Calculated properties

[HSE06 + one-dimensional multiphonon theory] 4H-SiC (P63mc, No. 186), interstitial H paired with a Si-on-C antisite defect, C k-site, spin moment 0 μB at q = +1, 1 μB at q = 0, not the ground-state structure at q = 0 but a metastable one (remark: one charge is never the lowest (negative U); other routes probably dominate; such values missed their lab check badly, and real capture can be far faster): σ_p (direct multiphonon, 300 K, q = 0) = 1e-19 cm², σ_p (direct multiphonon, 150 K, q = 0) = 6.4e-20 cm², σ_p (direct multiphonon, 450 K, q = 0) = 2.9e-19 cm², direct multiphonon rate coefficient for hole capture at T = 300 K into the defect with initial charge q = 0 = 9.3e-13 cm³/s, E_a(σ_p) near 300 K, q = 0 before capture = 0.05 eV
[r2SCAN+rVV10] acetic acid adsorbed on Ge(110), with one H on each top Ge atom, not dissociated, surface concentration 0.74E14 cm-2: adsorbate charge state from Bader charge analysis (net charge, electron gain negative) = -0.03 e, adsorption-induced vacuum level shift = -0.15 eV
[RPBE on rescaled r2SCAN geometries] CuAl2 (I4/mcm), free-standing 1.12 nm thick (101) film, 18 atomic layers, both faces Al-terminated and cut 0.34 Å above the next Cu layer, with 4.3 Cl atoms/nm² adsorbed in an ordered layer on the top face (remark: not checked against measurements; for the clean film: partly reconstructed from the ideal cut): surface binding energy per adsorbed Cl atom with respect to ½ Cl2 (negative if favourable, not ZPE-corrected) = -2.17 eV
[harmonic transition-state theory on optB88-vdW//rev-vdW-DF2] reaction IrCl3* + Si* → IrCl2* + SiCl* on Si-terminated IrSi(011) (axes b < a < c) precovered with 7.6 Si per nm², A = 1.57 nm² (remark: the same calculation in rev-vdW-DF2 missed its lab check on clean surfaces' barriers; an adsorbed state may be short-lived; it may split as it lands; the surface itself rearranges; may be too fast, as any rise to the separated fragments isn't counted): log10 of the forward rate constant in site⁻¹ s⁻¹ at 200 °C and unit coverages = 3.2, log10 of the forward rate constant in site⁻¹ s⁻¹ at 300 °C and unit coverages = 4.9, log10 of the forward rate constant in site⁻¹ s⁻¹ at 400 °C and unit coverages = 6.1
[r2SCAN meta-GGA] amorphous indium zinc oxide with an atomic In:Zn ratio of 1:3, O atom (bonded to 1 In and 3 Zn; 3.40 Å from the defect) at an O vacancy with one H 3.2 Å away (charge -1; as H on metal; the missing O was bonded to 4 Zn; the metals nearest to the vacant site are Zn at 1.5 Å, Zn at 1.6 Å, Zn at 2.0 Å, Zn at 2.7 Å and Zn at 3.2 Å) (remark: such values missed their lab check; a learned potential made the glass; it may ionize in a larger cell; metals trap two of the electrons, and in HSE06 such forms are almost never as stable as charge +1): nuclear quadrupole coupling constant C_Q of ¹⁷O = 3.84 MHz, asymmetry parameter η of the electric field gradient tensor = 0.30
[optB86b-vdW on r2SCAN geometries] titanium silicide TiSi2 (Cmcm, No. 63), Mg in solid solution, rich limits from the elemental reference phases or the onset of spontaneous vacancy formation, neglecting secondary compound phases (remark: the same calculation in r2SCAN missed its lab check): Ti-rich equilibrium activation enthalpy of diffusion via V_Si, with its most stable site as the zero of energy = 0.60 eV, equilibrium E_a for Si-vacancy-assisted diffusion from the ground-state site, Si-rich = 1.44 eV
[transition-state theory on r2SCAN+rVV10] non-crystalline GeSe, reaction Ge-Se + CH3OH → Ge-OCH3 + H-Se of one molecule with one Ge-Se bond, at one 2.58 Å bond picked as typical, with the attacked Ge bonded to 2 Se and 1 Ge, and the leaving Se to 3 Ge at angles of 92° and 93° to the bond (remark: not checked against measurements; a learned potential made the glass; other bonds change too; may be several orders of magnitude too high; includes a lasting rearrangement of the glass; no tunnelling or back reaction): base-10 logarithm of the per-bond reaction rate in s⁻¹ under equilibrium with the gas phase (p = 1 bar, T = 25 °C) = -28.5
[RPBE on r2SCAN geometries] molybdenum phosphide MoP (P-6m2, No. 187), Ga atom occupying a P lattice site (remark: not checked against measurements): solution energy of Ga relative to bulk Ga and bulk P = 1.49 eV
[harmonic transition-state theory on optB88-vdW//rev-vdW-DF2] the reaction CH3CH* + O* → CH2CH* + OH* on Ir(100) (remark: the same calculation in rev-vdW-DF2 missed its lab check on barriers): log10 of the forward rate constant in site⁻¹ s⁻¹ at 200 °C and unit coverages = 4.3, log10 of the forward rate constant in site⁻¹ s⁻¹ at 300 °C and unit coverages = 5.7, log10 of the forward rate constant in site⁻¹ s⁻¹ at 400 °C and unit coverages = 6.7, 300 °C reverse rate constant per site at unit coverages, log10(k/s⁻¹) = 2.4
[harmonic transition-state theory on RPBE//rev-vdW-DF2] the reaction CHCHCHCHC* → CHCHCH* + CHC* on Si-terminated Mo5Si3(110): 200 °C forward rate constant, log10(k/s⁻¹) = 0.9, 300 °C forward rate constant, log10(k/s⁻¹) = 3.2, 400 °C forward rate constant, log10(k/s⁻¹) = 4.8, 300 °C reverse rate constant per site at unit coverages, log10(k/s⁻¹) = 5.9
[DFT (PBEsol)] pristine Ru(0001), band of the C-C stretch of CH bonded to two C and Ru (mixed with the bend of CH bonded to two C and Ru; the highest in wavenumber of 4 such; one mode per cell) at the reacting site after the step C5H5* → C5H4* + H* (earlier: Cp is adsorbed alone), simulation cell of 1.0 nm² (remark: such values missed their lab check in r2SCAN+rVV10; the product may have lower forms): harmonic frequency = 1341 cm-1
[G0W0@ωB97X-D3(BJ)//ωB97X-D3(BJ)] gaseous GeH2FCl, name: chlorofluorogermane (remark: not checked against measurements): binding energy of the occupied level numbered 9 from the HOMO, degenerate sets counted once = 25.4 eV, binding energy of the occupied level numbered 10 from the HOMO, degenerate sets counted once = 36.3 eV
[LAK on r2SCAN geometries] amorphous indium zinc oxide with an atomic In:Zn ratio of 1:5, Zn atom (neighbours O at 1.97, 1.97, 1.99 and 2.04 Å; nearest metal Zn at 2.93 Å; 4.66 Å from the defect) at an O vacancy with one H 2.1 Å away (charge 0; as H on metal; the missing O was bonded to 4 Zn; the metals nearest to the vacant site are Zn at 1.9 Å, Zn at 2.0 Å, Zn at 2.1 Å, Zn at 2.4 Å and Zn at 2.7 Å) (remark: a learned potential made the glass; it may ionize in a larger cell; this form is never the stable one in HSE06): s-orbital spin population in the atom's PAW sphere = 0.003 electrons, p-electron spin moment of the atom within its PAW sphere = 0.002 electrons, local d spin magnetization in the PAW sphere = 0.000 electrons
[ωB97M-V//r2SCAN+rVV10] CHF3 on hydroxylated β-Ga2O3(010) carrying 5.8 on-top and 5.8 bridging OH groups per square nanometre, not dissociated, surface concentration 0.73E14 cm-2 (remark: not checked against measurements): electronic adsorption energy ΔE_ads, exothermic negative = -0.57 eV
[r2SCAN with HSE06 band edges] tetragonal perovskite BaTiO3, Pb atom occupying a Ti lattice site (remark: the perfect host is probably unstable at 0 K; spin-orbit coupling matters here, and is left out; the host's gap is unsure): transition level ε(0/2-) measured from the VBM = 2.65 eV, transition level ε(0/2-) measured down from the CBM = 0.66 eV
[PBEsol on r2SCAN geometries] intermetallic Ni2Al3 (P-3m1, No. 164), vanadium diffusion by exchange with a vacancy, substituting for Ni, as a complex with a vacant Ni site (remark: not checked against measurements; an upper bound; activation energies built on it missed their lab check): in-plane migration barrier, (001) plane = 2.48 eV, upper bound on the barrier to 3D long-range migration, E_m = 3.35 eV, maximum saddle-point energy of the dopant-moving jumps, with the lowest dopant–vacancy pair as zero = 1.87 eV
[r2SCAN+rVV10] GaN (wurtzite), Zn content 25% and Sn content 25% of cation sites, fully relaxed, one Ga24Zn12Sn12N48 SQS, uniform switching through the layered hexagonal (P6_3/mmc) structure (remark: not checked against measurements): polarisation switching barrier = 348.5 meV per formula unit, energy difference between the reversed and initial states at fixed dopant positions = 0.8 meV per formula unit, P_sp (half the switching charge along c) = 125.8 μC/cm2
[PBE0-D3(BJ)/SMD//B3LYP-D4 with no outer waters] aqueous conversion of [GeCl(OH)(H2O)2] (seesaw, singlet) to [GeCl(OH)] (bent, singlet), water gained or lost referenced to the liquid (remark: not checked against measurements): ΔG° at 25 °C = 1.0 kJ mol⁻¹
[r2SCAN+rVV10] α-cristobalite SiO2(101) with 4.9 single silanols per nm², reaction O-Zr(C5H5)(NMe2)2* + H2O2 → O-Zr(C5H5)(NMe2)(OOH)* + HNMe2 (co-reactant's ligand exchange; following O-H* + ZrCp(NMe2)3 → O-Zr(C5H5)(NMe2)2* + HNMe2; the grafted Zr is bonded to one O of the surface), 1.63 nm² cell: ZPE correction to the activation energy relative to the adsorbed state = -0.05 eV, ΔZPE‡ relative to the separated reactants = 0.02 eV, ZPE contribution to the adsorption energy of the intact reactant = 0.07 eV, ΔZPVE from isolated reactants to isolated products = 0.05 eV
[PBE0-D3(BJ)/SMD//B3LYP-D4] Ge-H oxidation of the Ge model cluster GeH2(GeH3)-H by ClO⁻(aq), one-step oxidation pathway at c_etchant = 1 M, model with 3 additional explicit H₂O (remark: this method missed its lab check; B3LYP-D4 and ωB97M-V disagree, so the saddle may be misplaced; only the oxidant's O transfer was searched, and its Cl transfer may be much faster; ωB97M-V's barriers for Ge and SiGe are far above those from measured etch rates): effective activation Gibbs energy at 25 °C (maximum rise above the lowest preceding minimum, reactants included) = 105.7 kJ mol⁻¹, log₁₀(k_TST/s⁻¹) per bond (25 °C, [etchant] = 1 M) = -5.7
[HSE06 hybrid DFT] alpha-Al2O3 (R-3c), W on Al's site, net spin 0 μB at charge -3 and 1 μB at charge -4 (remark: one charge is never the lowest (negative U); an unsure charge correction; a lower state was found; from an extrapolated curve; such values missed their lab check): reorganization energy in charge state -4, from the optimized geometry of charge state -3 = 3.25 eV
[HSE06 on r2SCAN geometries] hexagonal ZnO (P63mc) with As substituting for 6.25% of the Zn atoms (2.6×10²¹ cm⁻³), dopants neutral and periodically arranged, cell fixed at undoped r2SCAN, Wyckoff site symmetry m, no SOC (remark: not checked against measurements): E_F − E_C (rigid-band approximation, undoped host at the same electron concentration) = 1.760 eV, DOS at the Fermi level in the rigid-band approximation (undoped host, same electron density) = 3.1e+21 per eV per cm³
[RPBE on rescaled r2SCAN geometries] tantalum nitride TaN (P-6m2, No. 187), freestanding NW (wire axis ∥ [0001], D = 1.34 nm), wire stoichiometry Ta19N19, 38 atoms in the 1D unit cell (remark: a lower magnetic state may have been missed): largest local magnetic moment on any atom = 0.50 μ_B, minimum local magnetic moment (negative if antiparallel to the largest) = -0.42 μ_B, Σμ_i over all atoms in the 38-atom cell = 0.17 μ_B
[DD-RSH-CAM] ordered In0.125Al0.875N (Cm, No. 8), vanadium atom occupying an Al lattice site, ordered alloy, Wyckoff position 4b, coordinated by 4 N at an average distance of 1.90 Å (remark: this method missed its lab check on levels): ZPL position for electron capture by a center of charge +1 = 3.05 eV, Franck–Condon shift for electron capture at charge +1 = 0.87 eV, mean phonon energy E_ph for capture of an electron by the +1 charge state = 94 meV, lower bound on the Huang–Rhys factor S for electron capture in charge state +1 = 9.3, classical electron capture barrier for charge state +1 = 1.36 eV, luminescence band maximum for radiative capture of an electron by the defect with charge +1 = 2.18 eV
[HSE06 hybrid DFT] m-HfO2, interstitial H paired with a Zr atom occupying a Hf lattice site, charge 0, spin 1/2, about C1 symmetry, nucleus: H with 1 O at 0.98 Å and 1 Zr at 2.34 Å, part of the defect, 2.34 Å from the atom with the most spin (remark: this charge is never the stable one): ¹H isotropic hyperfine coupling constant = 8.10 MHz, ¹H dipolar hyperfine coupling T (A∥ = a_iso + 2T) = 3.40 MHz, net spin within the atom's Voronoi cell = 0.015 electrons, s-orbital spin population in the atom's PAW sphere = 0.002 electrons
[harmonic transition-state theory on optB88-vdW//rev-vdW-DF2] dissociation of adsorbed SiH3Cl into SiH2Cl* and H* on Si-terminated NiSi2(111) bearing 5.2 CH2CHCH2 per nm², A = 1.15 nm² (remark: the same calculation in rev-vdW-DF2 missed its lab check on clean surfaces' barriers; the layer has a lower arrangement that the search missed; the surface itself rearranges; the layer rearranges into a higher form than its reference, and a lower one may exist; the search may have missed a lower arrangement of the layer): log10 of the unblocked reaction probability per gas-surface encounter at 300 °C (no blocking by the layer) = -13.8
[r2SCAN+rVV10] single hafnium atom on the (110) face of aluminum: d_TS(ad–Al), shortest, lowest-barrier hop = 2.60 Å, h_TS of the easiest hop (zero at the clean surface's outermost atom) = 1.97 Å, unsigned Hirshfeld spin moment of the adatom in the transition state for the easiest hop = 0.87 μ_B
[optB86b-vdW on r2SCAN geometries] Al3Sc (Pm-3m), Zr migration by the vacancy mechanism, starting from Zr on Al's site and a vacancy of Al, whose lowest pair has Zr moved to Sc's site (remark: not checked against measurements; an upper bound; activation energies built on it missed their lab check): migration barrier in all three dimensions = 1.48 eV, maximum saddle-point energy of the dopant-moving jumps, with the lowest dopant–vacancy pair as zero = 0.86 eV
[DFT (PBEsol)] Si0.5Ge0.5(100) with OH on the Si atom and H on the Ge atom of every dimer, alternating sides along the row, band of the Hf-O stretch of O bonded to Hf and Si (mixed with the Si-O stretch of O bonded to Hf and Si; motion of the slab's own bonds; one mode per cell) at the reacting site after the step O-H* + HfCl4 → O-HfCl3* + HCl, simulation cell of 1.2 nm² (remark: not checked against measurements; one random arrangement of the alloy; the product may have lower forms): infrared intensity per cell for polarization perpendicular to the surface = 0.2 km/mol
[RPBE//r2SCAN+rVV10] CuCl(110), reaction Cu* + Cl* + CF3COOH(g) → Cu vacancy + Cu(CF3COO)(g) + HCl(g) at a top Cu atom (originally bonded to 3 Cl), 1.60 nm² cell (remark: r2SCAN+rVV10 missed its lab check on which materials etch; the whole slab distorted, so it may not be the real surface): net reaction energy per atom removed = 2.29 eV
[rev-vdW-DF2] subsurface P migration toward the (100) surface of Cu, P coverage 1.7 nm⁻², outward, lowest-energy site at 2.15–4.3 Å depth → lowest-energy surface site (remark: not checked against measurements; the saddle leads to a state with a displaced host atom): overall energy barrier without zero-point correction = 0.21 eV, zero-point vibrational energy (ZPVE) correction to the barrier height = -0.02 eV, rate prefactor ν at 300 °C = 5.9e+12 s⁻¹
[optB88-vdW on rev-vdW-DF2 geometries] clean rhodium (111) surface, ordered monolayer of the alkyne C14H26 (R-C≡CH → RCC* + ½ H2, R = dodecyl) (remark: not checked against measurements; a small difference, which magnifies errors): ΔE per added molecule (4.02 → 4.60 molecules/nm², ΔE < 0 favorable) = -3.1 eV, ΔE per added molecule (4.60 → 5.36 molecules/nm², ΔE < 0 favorable) = -2.3 eV